DFT results

* wz-Al0.75Sc0.25N with a cation-site Ga concentration of 16.7%, (0001)-oriented film at 0% epitaxial strain, biaxial, one Al28Sc12Ga8N48 special quasirandom structure, uniform switching through the hexagonal layered (h-BN-type) phase: DFT (PBEsol) (remark: the same calculation in r2SCAN+rVV10 missed its lab check; real films switch at far lower fields) forward intrinsic coercive field (maximum-slope estimate from the switching path) 25.7 MV/cm, intrinsic switching field from the maximum slope of the energy path, backward 25.4 MV/cm
* polar orthorhombic HfO2 (S.G. 29, Pca21), 3.12% O site vacancies, uncompensated, (111) film at -2% biaxial strain, Hf32O62 cell, uniform polarization reversal through the tetragonal structure: r2SCAN+rVV10 (remark: this method missed its lab check; real films switch at far lower fields) forward intrinsic coercive field (maximum-slope estimate from the switching path) 15.8 MV/cm, intrinsic switching field from the maximum slope of the energy path, backward 16.1 MV/cm
* Pca2₁ ZrO2 with 6.25% Ti on the cation sites, (111) film, +2% biaxial strain, Zr30Ti2O64 SQS cell, homogeneous polarization switching via Pbcm with O crossing the cation planes: DFT (r2SCAN) (remark: the same calculation in r2SCAN+rVV10 missed its lab check; real films switch at far lower fields) forward intrinsic coercive field (maximum-slope estimate from the switching path) 13.6 MV/cm, intrinsic switching field from the maximum slope of the energy path, backward 14.5 MV/cm
* polar orthorhombic (Pca21) ZrO2 with Ce on 9.38% of the cation sites, stress-free, one quasi-random Zr29Ce3O64 cell, uniform polarization reversal with the polar and spacer layers swapping roles: DFT (r2SCAN) (remark: the same calculation in r2SCAN+rVV10 missed its lab check; real films switch at far lower fields) forward intrinsic coercive field (maximum-slope estimate from the switching path) 7.5 MV/cm, intrinsic switching field from the maximum slope of the energy path, backward 7.1 MV/cm
* polar orthorhombic (Pca21) Hf0.5Zr0.5O2 with Si on 3.12% of the cation sites, stress-free, one quasi-random Zr16Hf15SiO64 cell, uniform polarization reversal with oxygen crossing the cation planes, through Pbcm: r2SCAN+rVV10 (remark: this method missed its lab check; real films switch at far lower fields) forward intrinsic coercive field (maximum-slope estimate from the switching path) 23.7 MV/cm, intrinsic switching field from the maximum slope of the energy path, backward 19.0 MV/cm
* Pca2₁ Hf0.5Zr0.5O2 with 6.25% Ce on the cation sites, Hf15Zr15Ce2O64 SQS (one configuration), (001) film strained biaxially by +2%, collective polarization reversal with role reversal of polar and spacer layers: r2SCAN+rVV10 (remark: this method missed its lab check; the path passes a structure below both polar states; real films switch at far lower fields) forward intrinsic coercive field (maximum-slope estimate from the switching path) 20.1 MV/cm, intrinsic switching field from the maximum slope of the energy path, backward 21.7 MV/cm
* Pca2₁ Hf0.5Zr0.5O2 with 6.25% Ti on the cation sites, (111) film, 0% biaxial strain, Hf15Zr15Ti2O64 SQS cell, homogeneous polarization switching via Pbcm with O crossing the cation planes: DFT (r2SCAN) (remark: the same calculation in r2SCAN+rVV10 missed its lab check; real films switch at far lower fields) forward intrinsic coercive field (maximum-slope estimate from the switching path) 15.1 MV/cm, intrinsic switching field from the maximum slope of the energy path, backward 15.7 MV/cm
* wz-GaN with a cation-site Er concentration of 50%, zero stress, single Ga24Er24N48 SQS, homogeneous polarization switching via the nonpolar h-BN-like phase: r2SCAN+rVV10 (remark: this method missed its lab check; real films switch at far lower fields) forward intrinsic coercive field (maximum-slope estimate from the switching path) 13.2 MV/cm, intrinsic switching field from the maximum slope of the energy path, backward 13.5 MV/cm